Relaxed structures from a DFT study of interstitial Li in SiO2 (P3221)

They can include metastable forms, forms that only their symmetry keeps from distorting, and reference structures, such as a clean host or a free molecule. Many lattices were held, and may come from another functional. Learned potentials proposed many of the starting structures, and made any amorphous part.

A supercell with the defect (1 Li, 48 O and 24 Si atoms, charge +1), relaxed in r2SCAN:
73
Lattice="0 -8.5203 -5.416 0 8.5203 -5.416 9.8384 0 -5.416" pbc="T T T"
O 8.247 0.628 -13.805
O 6.302 -1.077 -13.273
O 8.712 3.148 -13.272
Si 9.672 -4.267 -12.661
Li 4.815 0.006 -12.638
Si 7.364 0 -12.637
Si 9.669 4.267 -12.61
O 8.713 -3.15 -11.999
O 6.305 1.08 -12
O 8.741 5.428 -11.988
O 3.298 -0.641 -11.563
O 8.246 -0.631 -11.468
O 5.728 3.61 -11.515
Si 3.746 -2.041 -10.826
Si 8.703 -2.044 -10.824
Si 6.25 2.251 -10.838
Si 8.684 6.554 -10.833
O 7.677 -6.039 -10.195
O 5.217 -1.758 -10.228
O 2.803 2.486 -10.237
O 7.716 2.466 -10.226
O 2.741 -2.477 -9.662
O 7.678 -2.483 -9.66
O 5.235 1.722 -9.702
O 0.336 1.844 -9.645
O 7.714 6.056 -9.63
Si 8.704 -6.477 -9.032
Si 6.211 -2.253 -9.036
Si 1.273 -2.239 -9.027
Si 3.777 1.982 -9.046
Si 8.687 1.967 -9.024
Si 6.248 6.271 -9.018
O 0.732 -3.63 -8.427
O 5.676 -3.641 -8.414
O 3.238 0.606 -8.4
O 8.122 0.599 -8.394
O 5.729 4.911 -8.339
O 3.8 -5.376 -7.858
O 6.245 -1.143 -7.864
O 3.861 3.111 -7.897
O 8.745 3.091 -7.868
O 1.359 -1.147 -7.844
Si 4.771 -4.248 -7.224
Si 2.306 0.001 -7.221
Si 7.185 0 -7.221
Si 4.77 4.248 -7.215
O 6.245 1.144 -6.577
O 1.361 1.15 -6.598
O 3.8 5.375 -6.582
O 1.327 -7.391 -6.55
O 3.859 -3.111 -6.545
O 0.815 -4.856 -6.101
O 3.235 -0.607 -6.04
O 8.122 -0.598 -6.048
O 0.73 3.632 -6.013
O 5.675 3.641 -6.025
Si 1.319 -6.222 -5.42
Si 3.775 -1.983 -5.395
Si 1.274 2.241 -5.414
Si 6.21 2.253 -5.404
O 0.336 -1.842 -4.795
O 2.742 2.48 -4.78
O 0.312 6.817 -4.796
O 5.232 -1.723 -4.739
O 2.802 -2.488 -4.204
O 0.314 1.703 -4.229
O 5.217 1.757 -4.212
Si 1.318 -2.299 -3.605
Si 3.745 2.043 -3.615
O 0.811 -3.665 -2.925
O 3.295 0.642 -2.88
O 1.328 -1.131 -2.474
Si 2.227 0 -1.805

A supercell with the defect (1 Li, 48 O and 24 Si atoms, charge +1), relaxed in HSE06:
73
Lattice="0 -8.5203 -5.416 0 8.5203 -5.416 9.8384 0 -5.416" pbc="T T T"
O 8.248 0.644 -13.791
O 6.307 -1.067 -13.283
O 8.72 3.163 -13.284
Si 9.677 -4.268 -12.663
Li 4.822 0.001 -12.638
Si 7.366 0 -12.636
Si 9.677 4.268 -12.61
O 8.72 -3.163 -11.987
O 6.306 1.068 -11.991
O 8.751 5.42 -11.976
O 3.309 -0.654 -11.576
O 8.245 -0.645 -11.48
O 5.731 3.596 -11.528
Si 8.698 -2.051 -10.824
Si 3.744 -2.048 -10.827
Si 6.244 2.244 -10.84
Si 8.681 6.549 -10.832
O 7.664 -6.039 -10.184
O 5.204 -1.76 -10.216
O 2.789 2.489 -10.222
O 7.701 2.465 -10.219
O 2.725 -2.476 -9.677
O 7.664 -2.483 -9.671
O 5.22 1.722 -9.715
O 0.321 1.843 -9.657
O 7.7 6.057 -9.641
Si 8.699 -6.47 -9.031
Si 1.269 -2.232 -9.027
Si 6.207 -2.248 -9.035
Si 3.774 1.989 -9.045
Si 8.681 1.973 -9.027
Si 6.244 6.276 -9.018
O 0.733 -3.617 -8.418
O 5.68 -3.63 -8.405
O 3.245 0.618 -8.39
O 8.124 0.611 -8.384
O 5.733 4.924 -8.328
O 3.806 -5.364 -7.869
O 1.373 -1.139 -7.853
O 6.254 -1.134 -7.873
O 3.874 3.119 -7.905
O 8.75 3.102 -7.882
Si 4.777 -4.248 -7.225
Si 2.317 0 -7.221
Si 7.191 0.001 -7.221
Si 4.779 4.248 -7.215
O 1.374 1.139 -6.588
O 6.254 1.135 -6.567
O 3.808 5.364 -6.572
O 1.342 -7.404 -6.536
O 3.871 -3.119 -6.536
O 0.819 -4.872 -6.115
O 3.245 -0.618 -6.051
O 8.126 -0.609 -6.059
O 0.734 3.617 -6.023
O 5.681 3.63 -6.034
Si 1.316 -6.229 -5.419
Si 3.773 -1.99 -5.396
Si 1.27 2.233 -5.414
Si 6.207 2.248 -5.404
O 0.32 -1.843 -4.783
O 2.727 2.476 -4.765
O 0.297 6.822 -4.782
O 5.218 -1.724 -4.727
O 2.788 -2.49 -4.219
O 0.298 1.7 -4.242
O 5.204 1.76 -4.223
Si 1.315 -2.292 -3.606
Si 3.744 2.048 -3.614
O 0.818 -3.65 -2.911
O 3.309 0.654 -2.866
O 1.343 -1.118 -2.488
Si 2.241 -0.001 -1.804

A supercell with the defect (1 Li, 48 O and 24 Si atoms, charge +1), relaxed in PBEsol:
73
Lattice="0 -8.5203 -5.416 0 8.5203 -5.416 9.8384 0 -5.416" pbc="T T T"
O 8.252 0.608 -13.824
O 6.295 -1.091 -13.258
O 8.693 3.138 -13.256
Si 9.659 -4.267 -12.661
Li 4.81 -0.001 -12.637
Si 7.364 0 -12.637
Si 9.662 4.268 -12.61
O 8.689 -3.138 -12.014
O 6.294 1.091 -12.016
O 8.727 5.448 -12.011
O 3.293 -0.622 -11.547
O 5.725 3.63 -11.497
O 8.251 -0.607 -11.448
Si 3.747 -2.037 -10.824
Si 8.708 -2.038 -10.822
Si 6.255 2.256 -10.836
Si 8.689 6.564 -10.835
O 2.827 2.494 -10.258
O 7.698 -6.028 -10.214
O 5.233 -1.749 -10.243
O 7.736 2.477 -10.241
O 5.255 1.708 -9.684
O 2.757 -2.491 -9.642
O 7.696 -2.489 -9.64
O 0.36 1.841 -9.626
O 7.736 6.043 -9.617
Si 8.71 -6.481 -9.033
Si 6.212 -2.259 -9.034
Si 1.273 -2.246 -9.027
Si 3.781 1.973 -9.046
Si 8.69 1.957 -9.023
Si 6.255 6.263 -9.02
O 0.719 -3.651 -8.449
O 5.672 -3.663 -8.432
O 3.231 0.583 -8.419
O 8.116 0.574 -8.414
O 5.725 4.889 -8.36
O 3.843 3.094 -7.878
O 3.782 -5.387 -7.84
O 1.342 -1.163 -7.823
O 6.225 -1.158 -7.843
O 8.726 3.073 -7.846
Si 4.762 -4.247 -7.223
Si 2.296 0.001 -7.22
Si 7.174 0.001 -7.221
Si 4.762 4.248 -7.217
O 1.306 -7.375 -6.567
O 3.843 -3.094 -6.562
O 1.342 1.165 -6.617
O 6.227 1.161 -6.597
O 3.782 5.389 -6.601
O 0.814 -4.829 -6.085
O 3.231 -0.582 -6.021
O 8.115 -0.573 -6.028
O 0.723 3.653 -5.991
O 5.672 3.665 -6.007
Si 1.326 -6.211 -5.421
Si 3.781 -1.972 -5.394
Si 1.275 2.248 -5.413
Si 6.214 2.262 -5.405
O 0.358 -1.84 -4.815
O 5.254 -1.708 -4.756
O 2.759 2.491 -4.798
O 0.333 6.831 -4.814
O 2.826 -2.493 -4.183
O 0.334 1.691 -4.211
O 5.236 1.75 -4.196
Si 1.325 -2.307 -3.604
Si 3.749 2.038 -3.616
O 0.815 -3.69 -2.939
O 3.295 0.623 -2.893
O 1.306 -1.142 -2.459
Si 2.217 0.001 -1.805

A supercell with the defect (1 Li, 48 O and 24 Si atoms, charge +1), relaxed in RPBE:
73
Lattice="0 -8.5203 -5.416 0 8.5203 -5.416 9.8384 0 -5.416" pbc="T T T"
O 8.255 0.588 -13.838
O 6.293 -1.105 -13.248
O 8.677 3.128 -13.245
Si 9.653 -4.267 -12.657
Li 4.802 0.001 -12.636
Si 7.363 0.001 -12.636
Si 9.655 4.268 -12.615
O 8.675 -3.126 -12.026
O 6.293 1.109 -12.027
O 8.717 5.46 -12.031
O 3.279 -0.609 -11.529
O 5.722 3.655 -11.478
O 8.251 -0.587 -11.433
Si 3.748 -2.035 -10.821
Si 8.712 -2.031 -10.822
Si 6.26 2.27 -10.833
Si 8.695 6.568 -10.837
O 5.245 -1.742 -10.252
O 2.841 2.5 -10.271
O 7.711 -6.021 -10.226
O 7.749 2.495 -10.243
O 5.269 1.703 -9.672
O 2.774 -2.508 -9.626
O 7.711 -2.499 -9.629
O 0.375 1.835 -9.612
O 7.75 6.027 -9.614
Si 8.714 -6.488 -9.033
Si 1.278 -2.256 -9.024
Si 6.217 -2.266 -9.033
Si 3.784 1.967 -9.046
Si 8.694 1.954 -9.019
Si 6.261 6.253 -9.024
O 0.719 -3.67 -8.458
O 5.672 -3.679 -8.441
O 3.23 0.565 -8.432
O 8.118 0.557 -8.426
O 5.724 4.868 -8.376
O 3.824 3.085 -7.865
O 3.771 -5.398 -7.827
O 1.33 -1.174 -7.811
O 6.214 -1.167 -7.831
O 8.714 3.062 -7.825
Si 4.753 -4.245 -7.221
Si 2.29 0.001 -7.22
Si 7.171 0.001 -7.221
Si 4.754 4.246 -7.218
O 1.286 -7.365 -6.578
O 3.822 -3.084 -6.576
O 1.33 1.174 -6.627
O 6.215 1.168 -6.609
O 3.77 5.398 -6.612
O 0.814 -4.809 -6.068
O 3.232 -0.563 -6.008
O 8.119 -0.556 -6.016
O 0.722 3.672 -5.983
O 5.672 3.68 -5.999
Si 1.328 -6.204 -5.42
Si 3.783 -1.965 -5.394
Si 1.279 2.258 -5.415
Si 6.217 2.267 -5.406
O 0.373 -1.831 -4.828
O 5.269 -1.704 -4.769
O 2.774 2.509 -4.813
O 0.349 6.835 -4.824
O 2.84 -2.497 -4.171
O 0.349 1.689 -4.2
O 5.246 1.742 -4.188
Si 1.327 -2.313 -3.606
Si 3.749 2.035 -3.619
O 0.814 -3.709 -2.957
O 3.28 0.609 -2.91
O 1.285 -1.154 -2.446
Si 2.201 0.001 -1.804
